DFT results

RuCoSi4 (R-3m, no. 166), at 2.5 GPa; PBEsol; density of states within about 0.2 eV of the Fermi level: 0.351 states/eV per atom
B2 PdIn, +3% biaxial strain in the (001) plane, other dimensions held; PBE; mean distance to the nearest neighbour: 2.920 Å; shortest distance from In to its first shell of neighbours: 2.920 Å; longest distance from In to its first shell of neighbours: 2.920 Å
Na2CuF4 (P2_1/c, no. 14), +2% uniaxial strain along [010]; PBE; magnetic moment: 0.14 μB/atom
VCr3B3C (Amm2, no. 38), -1.6% biaxial strain in the (001) plane; PBEsol; lattice constant a: 5.673 Å; lattice constant b: 2.887 Å; lattice constant c: 7.814 Å; density: 6.523 g/cm³; mean distance to the nearest neighbour: 1.914 Å; shortest distance from V to its first shell of neighbours: 2.140 Å
HgCd3S2Se2 (P3m1, no. 156), on the lattice of HgZn3S2Se2; WC; computed band gap: 0.41 eV
Ga2AlBP4 (P3m1, no. 156); r2SCAN; hole mass (harmonic mean over directions): 0.321 m_e
Al2PdAu (Fm-3m); LDA; bulk modulus: 168 GPa
ordered In0.5Ga0.5Sb (C222, no. 21), +1.5% shear strain between [010] and [100]; LDA; density of states within about 0.4 eV of the Fermi level: 0.402 states/eV per atom
Ga5AlP6 (P3m1), +0.5% biaxial strain in the (0001) plane; HSE06@PBE; computed band gap: 2.05 eV
AgBiO2 (R-3m, no. 166); HSE06; computed band gap: 1.84 eV
MgZn5O6 (P3m1); MACE-MPA-0+D3(BJ) (machine-learned potential); volume: 12.1 Å³/atom
cubic Laves phase ZrV2, -0.5% biaxial strain in the (110) plane; AM05; density of states within about 0.2 eV of the Fermi level: 1.880 states/eV per atom
wurtzite ZnS (P63mc), +2.4% biaxial strain in the (0001) plane, other dimensions held; MACE-MPA-0 (machine-learned potential); energy relative to the unstrained cell: 11.42 meV/atom; mean in-plane stress, positive in tension: 3.541 GPa
manganese disilicide (MnSi2) (I4/mcm, no. 140); LDA; volume: 12.0 Å³/atom
In2Ga2PSbAs2 (C2, no. 5), at 6 GPa; PBE; lattice constant a: 12.90 Å; lattice constant b: 5.859 Å; lattice constant c: 5.862 Å; density: 5.620 g/cm³; mean distance to the nearest neighbour: 2.434 Å; shortest distance from Sb to its first shell of neighbours: 2.585 Å
LiLaSb2O7 (I-4m2, no. 119); LDA; volume: 13.2 Å³/atom